Compound	Symmetry	Functional	Result
CuV2O6	C2/c, monoclinic	r²SCAN shifted to the HSE06 gap	refractive index approximately perpendicular to (001) at a wavelength of 589 nm 2.04; refractive index at 589 nm for light polarized along b 2.22; refractive index at 589 nm in a direction 5° from the a axis 2.24
La6Ru2PtCl3	C2/m, monoclinic	r²SCAN+rVV10	(ρλ)_max (worst transport axis) 310 ×10⁻¹⁶ Ω m²
Cs3Sc2NpSe6	C2/m	r²SCAN+rVV10	computed smallest valence-to-conduction band separation at the same k-point 0.85 eV; computed band gap in the presence of spin-orbit coupling 0.61 eV
FeBrCl	Cmc21	r²SCAN+U+rVV10	E_form -1.02 eV atom⁻¹
NaSn(CO3)(PO4)	P21/m, monoclinic	r²SCAN	E_hull 33 meV atom⁻¹; cohesive energy 5.17 eV atom⁻¹; ρ 3.32 g/cm^3; ΔH_f (incl. SOC) -1.965 eV atom⁻¹
Ba2IF3	P-3m1, trigonal	r²SCAN	V_zz(Ba) 7.84 ×10²¹ V/m²; Ba-site field-gradient asymmetry parameter 0.00; modulus of the barium nuclear quadrupole coupling e²Qq/h 44.8 MHz; highest Ba NQR frequency 22.4 MHz; V_zz(I) 6.81 ×10²¹ V/m²; I-site field-gradient asymmetry parameter 0.00
RuZn6	Fm-3m, cubic	r²SCAN	E_form -0.16 eV atom⁻¹
ZnFeP2O7	P-1, triclinic	HSE	computed bandgap 3.91 eV
SrCr3(BO3)4	R32, rhombohedral	r²SCAN+U	cell volume per atom 9.9 A^3/atom
Ca3Ag4Al2	C2/m, monoclinic	r²SCAN	Drude plasma energy ħΩ_p 3.72 eV; rms electron group velocity at E_F 4.86 ×10⁵ m/s; ρλ 19.6 ×10⁻¹⁶ Ω m²; smallest principal plasma frequency 2.97 eV; largest intraband plasma frequency 4.43 eV; ρλ along the most favorable axis 13.8 ×10⁻¹⁶ Ω m²
Tl2CaGeBr6	R3	r²SCAN+rVV10	effective mass of holes in the a–b plane 1.8 m₀; c-axis hole mass m_h,c 2.6 m₀
Sc12Ni6Al	Im-3, cubic	r²SCAN	cell volume per atom 19.1 A^3/atom
CaMg2Ge2	P4/nmm, tetragonal	r²SCAN	Ca-3d N(E_F) per eV per Ca atom 0.14; Ge-4s N(E_F) per eV per Ge atom 0.028; Ge-4p N(E_F) per eV per Ge atom 0.49
Cs3Rb3MnCl8	R-3m, rhombohedral	r²SCAN+U+rVV10	magnetic moment per atom 0.33 Bohr magnetons per atom
Zr2Se3	C2/c, monoclinic	r²SCAN	average partial charge on zirconium by Bader partitioning 1.82 e; average partial charge on selenium by Bader partitioning -1.21 e
RbCd3Br7	C2/m, monoclinic	r²SCAN+rVV10	density of states effective mass for electrons 0.34 m₀; effective density of states in the conduction band at 300 K 4.9e+18 per cm³; energy offset of the second conduction band from the first 1.82 eV; effective mass of a hole (m*_h) 1.3 m₀; hole DOS effective mass 2.2 m₀; N_v at 300 K 8.1e+19 per cm³